DFT results

Within HSE06 (relaxed in HSE06), the F-for-O substitution in amorphous In-Ga oxide with 1 In to every 5 Ga (remark: a learned potential made the glass; not checked against measurements) is found to have a standard deviation over sites of the reaction energy of filling the O vacancy (from ½F2, charge +2 when empty and +1 when filled, Fermi level at the conduction band minimum) of 0.77 eV.